DFT results

When NiCu(0 0 1) surface (space group C2/m) (17.0 Å film) is calculated with DFT (PBEsol), the largest single-site spin moment (m_max) is 0.340 μ_B.